At the r2SCAN+rVV10 level, lone rhodium atom on a free-standing one-layer 1T-TiS$_2$ membrane with one missing S atom in the top face (at the saddle point for penetration through the sheet) (remark: the spin state depends on the k-mesh) shows a Hirshfeld moment of Rh of 0.00 μB and a net spin moment of 0 μB.